Simulation summary

Formula, Symmetry, System, Theory, Remark, Isotropic ²⁹Si hyperfine coupling a [MHz], Axial ²⁹Si hyperfine coupling b (A∥ = a + 2b) [MHz]
HfSiO4, I41/amd, "P on Si's site next to Y on Hf's site, charge -1, spin 1/2, about C1 symmetry, nucleus: Si with 4 O at 1.62 to 1.63 Å, 5.47 Å from the atom with the most spin", PBEsol on HSE06 geometries, this charge is never the stable one; the isotropic part lacks core polarization, -2.57, -0.26
beta-Si3N4, "P6_3/m, hexagonal", "Ge replacing Si complexed with Hf replacing Si, charge -1, spin 1/2, about C1 symmetry, nucleus: Si with 4 N at 1.68 to 1.78 Å, 2.89 Å from the atom with the most spin, the lower in isotropic coupling's size of 2 such", PBEsol on HSE06 geometries, this charge is never the stable one; the isotropic part lacks core polarization, -4.76, -6.87
4H-SiC, P63mc, "Re on Si's site, 4H polytype, charge +1, spin 1, on the quasi-cubic site of Si, about C3v symmetry, nucleus: Si with 4 C at 1.88 to 1.90 Å, 3.16 Å from the atom with the most spin, mean of 9 alike", r2SCAN on HSE06 geometries, the isotropic part lacks core polarization, -26.9, -2.23
zinc blende Si0.5Ge0.5, -, "B replacing Si complexed with a F interstitial defect, an ordered alloy, charge -1, spin 1/2, about C3v symmetry, nucleus: Si with 4 Ge at 2.39 to 2.40 Å, 5.55 Å from the atom with the most spin, mean of 3 alike", hybrid DFT (HSE06), this charge is never the stable one; probably depends on the cell's size; the isotropic part lacks core polarization, -37.3, -2.36
diamond cubic Si, Fd-3m, "Zn on Si's site next to interstitial Ni, charge 0, spin 1, about C3v symmetry, nucleus: Si with 4 Si at 2.34 to 2.37 Å and 1 Ni at 2.59 Å, 2.59 Å from the atom with the most spin, mean of 3 alike", r2SCAN on HSE06 geometries, the ground state is unsure; the isotropic part lacks core polarization, 3.29, 0.69
α-quartz SiO2, P3221, "Ga on Si's site next to interstitial K, charge +1, spin 1/2, about C1 symmetry, nucleus: Si with 4 O at 1.59 to 1.63 Å, 3.89 Å from the atom with the most spin", hybrid DFT (HSE06), "HSE06, which gave the structure, may spread the hole too far; the isotropic part lacks core polarization", 1.76, -0.49
sinoite (Si2N2O), -, "Cr replacing Si, charge -1, spin 3/2, about C1 symmetry, nucleus: Si with 1 O at 1.63 Å and 3 N at 1.67 to 1.74 Å, 3.06 Å from the atom with the most spin", hybrid DFT (HSE06), the isotropic part lacks core polarization, -7.50, -0.79
zinc-blende GaAs, F-43m, "Si on Ga's site next to a vacancy of Ga, charge 0, spin 1, about C1 symmetry, nucleus: Si with 4 As at 2.36 to 2.40 Å, part of the defect, 6.11 Å from the atom with the most spin", PBEsol on HSE06 geometries, the ground state is unsure; the isotropic part lacks core polarization, -1.46, -0.56